{"formula": "RbK5P2", "sg": "P3m1", "case": "(11-20) surface, 5.7 Å film", "xc": "vdW-DF-cx", "IP [eV]": 1.00}
{"formula": "orthorhombic perovskite lanthanum gallate", "experiment": "band gap = 4.4 eV (orthorhombic perovskite)", "xc": "HSE06", "calculated largest energy gap near the Fermi level [eV]": 5.452, "calculated E_gap (HOMO-LUMO) [eV]": 5.452}
{"formula": "Ta3Al2C", "sg": "P4132", "case": "Ge substituting for C, 1 in 4", "xc": "HSE06", "remark": "doubtful: it includes the strain energy of another functional's geometry", "substitutional energy [eV]": 3.37}
{"formula": "USbAsO6", "sg": "Cm", "case": "two-dimensional crystal, 2 layers", "xc": "rVV10+U", "calculated electronic band gap [eV]": 2.06}